DFT results

PBE-D3 run on TON-type SiO2 with 0 CF2 bridges finished: bulk modulus of elasticity = 22.3 GPa, static dielectric constant = 3.62, binding energy of H2O = 32.9 kJ mol⁻¹